Calculated properties

Formula	Case	Method	Remark	ΔH_298 with respect to the isolated reactants [kJ mol⁻¹]
intermediate in the gas-phase ligand-exchange reaction In(CH₃)₃ + AlH₃ → InH(CH₃)₂ + AlH₂(CH₃)	on the singlet surface, new bonds made with the old ones still present	r²SCAN-D4//ωB97X-D3(BJ)	not checked against measurements	-121.0
reactant complex of the gas-phase ligand exchange Pt(CH3)2(cod) + BH3 → PtH(CH3)(cod) + BH2CH3	singlet; cod: 1,5-cyclooctadiene	ωB97M-V//ωB97X-D3(BJ)	not checked against measurements	-36.2
reactant complex of the gas-phase reaction Hf(CH3O)3Cp + SiF(OH)(OSiH3)2 → Hf(OSiF(OSiH3)2)(CH3O)2Cp + CH3OH	singlet; second reactant: a molecular model of a silanol beside a fluoride; surface modeled: silica	PBE0-D3(BJ)//ωB97X-D3(BJ)	not checked against measurements	-52.2
an intermediate of the gas-phase ligand exchange NbF5 + AlH3 → NbHF4 + AlH2F	singlet, with both the old and the new bonds	ωB97M-V//ωB97X-D3(BJ)	not checked against measurements	-122.2
AlF₃···SiH₄ precursor complex on the gas-phase silylation pathway to Al(SiH₃)F₂ + HF	total electron spin 0	r²SCAN-D4//ωB97X-D3(BJ)	not checked against measurements	-36.1
reactant complex of the gas-phase abstraction Ru(EtCp)(dmpd) + CH3 → Ru(CH3C(CH2)CHC(CH2)CH2)(EtCp) + CH4	doublet; dmpd: 2,4-dimethylpentadienyl	PBE0-D3(BJ)//ωB97X-D3(BJ)	not checked against measurements	-17.9
product complex of the gas-phase reaction RuCp2 + Si(CH3)(OSiH3)3 → Ru(CH3)Cp + Si(OSiH3)3(cyclo[CHCHCHCHCH])	singlet; second reactant: a molecular model of a methyl; surface modeled: a low-k organosilicate	ωB97M-V//ωB97X-D3(BJ)	not checked against measurements	206.0
intermediate in the gas-phase ligand-exchange reaction TaI₅ + AlH(CH₃)₂ → TaHI₄ + Al(CH₃)₂I	on the singlet surface, new bonds made with the old ones still present	PBE0-D3(BJ)//ωB97X-D3(BJ)	not checked against measurements	-145.6
product complex of the gas-phase protolysis Pt(MeCp)(CH3)3 + HCOOH → Pt(HCOO)(CH3)3 + MeCpH	singlet; MeCpH: 1-methylcyclopentadiene	ωB97M-V//ωB97X-D3(BJ)	not checked against measurements	-26.2
post-reaction complex for the gas-phase ligand metathesis ZrF₄ + AlI₃ → ZrF₃I + AlFI₂	total electron spin 0	r²SCAN-D4//ωB97X-D3(BJ)	not checked against measurements	-137.2
the reactant complex of the gas-phase reaction Ru(EtCp)(dmpd) + C6H5OH → Ru(OC6H5)(EtCp) + Hdmpd	singlet; second reactant: a molecular model of a phenolic hydroxyl; surface modeled: an oxidised carbon mask, or a resist; Hdmpd: 2,4-dimethyl-1,3-pentadiene, dmpd: 2,4-dimethylpentadienyl	PW6B95-D3(BJ)//ωB97X-D3(BJ)	not checked against measurements	-40.0
post-reaction complex for the gas-phase ligand metathesis SiBr₄ + Al(CH₃)₃ → SiBr₃CH₃ + Al(CH₃)₂Br	total electron spin 0	PW6B95-D3(BJ)//ωB97X-D3(BJ)	not checked against measurements	-143.1
intermediate of the gas-phase ligand exchange Al(CH3CH(CH3)O)(CH3)2 + BH3 → AlH(CH3)2 + BH2OCH(CH3)2	on the singlet surface, new bonds made with the old ones still present	r²SCAN-D4//ωB97X-D3(BJ)	not checked against measurements	-162.0
post-reaction complex for the gas-phase ligand metathesis MoOCl₃ + AlI₃ → MoOCl₂I + AlClI₂	spin multiplicity 2	PW6B95-D3(BJ)//ωB97X-D3(BJ)	not checked against measurements	-138.6
product complex of the gas-phase reaction CH3C(O)OH + Si(OH)3(Si(OH)3) → SiH(OH)3 + Si(OH)3(OC(O)(CH3))	singlet; second reactant: a molecular model of an oxygen vacancy, which is an Si-Si bond; surface modeled: silica	PBE0-D3(BJ)//ωB97X-D3(BJ)	not checked against measurements	-167.2
the product complex of the gas-phase abstraction NbCl5 + SiH3 → NbCl4 + SiH3Cl	doublet	ωB97M-V//ωB97X-D3(BJ)	not checked against measurements	-218.3
encounter complex for gas-phase conversion of RuOF₄ and AlCl₃ into RuOClF₃ and AlCl₂F by ligand exchange	total electron spin 0	r²SCAN-D4//ωB97X-D3(BJ)	not checked against measurements	-78.1
product complex of the gas-phase protolysis Mo(CH2CHCH2)Cp(CO)2 + HI → Mo(CH2CHCH2)I(CO)2 + CpH	total electron spin 0	PBE0-D3(BJ)//ωB97X-D3(BJ)	not checked against measurements	10.8
intermediate in the gas-phase ligand-exchange reaction Ga(CH₃)₃ + Al(C₂H₅)₃ → Ga(C₂H₅)(CH₃)₂ + Al(C₂H₅)₂(CH₃)	on the singlet surface, new bonds made with the old ones still present	PBE0-D3(BJ)//ωB97X-D3(BJ)	not checked against measurements	-70.3
pre-reaction complex of the gas-phase reaction MoCl₅ + SiH(NH₂)₃ → MoHCl₄ + SiCl(NH₂)₃	doublet; second reactant: a molecular model of a hydride on nitride; surface modeled: silicon nitride	r²SCAN-D4//ωB97X-D3(BJ)	not checked against measurements	-100.3
reactant complex of the gas-phase ligand exchange Ru(C2H5)Cp(CO)2 + Al(CH3)3 → Ru(CH3)Cp(CO)2 + Al(C2H5)(CH3)2	total electron spin 0	PBE0-D3(BJ)//ωB97X-D3(BJ)	not checked against measurements	-18.2
the reactant complex of the gas-phase protolysis Rh(acac)(cod) + HCOOH → Rh(HCOO)(cod) + Hacac	singlet; Hacac: acetylacetone (enol), acac: acetylacetonate, cod: 1,5-cyclooctadiene	PW6B95-D3(BJ)//ωB97X-D3(BJ)	not checked against measurements	-38.1
reactant complex of the gas-phase oxidative addition Ir(C2H4)(acac) + NH3 → IrH(C2H4)(acac)(NH2)	singlet; acac: acetylacetonate	PW6B95-D3(BJ)//ωB97X-D3(BJ)	not checked against measurements	-173.8
the product complex of the gas-phase protolysis Al(N(CH3)2)3 + HI → Al(N(CH3)2)2I + HN(CH3)2	singlet	ωB97M-V//ωB97X-D3(BJ)	not checked against measurements	-195.5
intermediate in the gas-phase ligand-exchange reaction TiCl₄ + AlH₃ → TiHCl₃ + AlH₂Cl	on the singlet surface, new bonds made with the old ones still present	PBE0-D3(BJ)//ωB97X-D3(BJ)	not checked against measurements	-80.9
post-reaction complex for the gas-phase ligand metathesis MoOF₄ + Si₂H₆ → MoH(O)F₃ + SiH₃SiH₂F	total electron spin 0	ωB97M-V//ωB97X-D3(BJ)	not checked against measurements	-42.7
intermediate in the gas-phase ligand-exchange reaction WOCl₄ + AlH₃ → WH(O)Cl₃ + AlH₂Cl	on the singlet surface, new bonds made with the old ones still present	PBE0-D3(BJ)//ωB97X-D3(BJ)	not checked against measurements	-100.1
entrance-channel complex of the gas-phase MoCl₄ + HCOOH → Mo(HCOO)Cl₃ + HCl protolysis	multiplicity = 3	PW6B95-D3(BJ)//ωB97X-D3(BJ)	not checked against measurements	-62.0
intermediate in the gas-phase ligand-exchange reaction HfCl₄ + Al(C₂H₅)₃ → Hf(C₂H₅)Cl₃ + Al(C₂H₅)₂Cl	on the singlet surface, new bonds made with the old ones still present	r²SCAN-D4//ωB97X-D3(BJ)	not checked against measurements	-83.6
intermediate in the gas-phase ligand-exchange reaction Rh(CH₂CHCH₂)₃ + AlH(CH₃)₂ → RhH(CH₂CHCH₂)₂ + Al(CH₂CHCH₂)(CH₃)₂	on the singlet surface, new bonds made with the old ones still present	PW6B95-D3(BJ)//ωB97X-D3(BJ)	not checked against measurements	-95.5
intermediate in the gas-phase ligand-exchange reaction SnCl₂ + BH₃ → SnHCl + BH₂Cl	on the singlet surface, new bonds made with the old ones still present	PBE0-D3(BJ)//ωB97X-D3(BJ)	not checked against measurements	-90.9
the reactant complex of the gas-phase reaction Al(CH3)3 + Si(OH)(OSiH3)3 → Al(CH3)2(OH) + Si(CH3)(OSiH3)3	singlet; second reactant: a molecular model of a lone silanol; surface modeled: silica	r²SCAN-D4//ωB97X-D3(BJ)	not checked against measurements	-75.2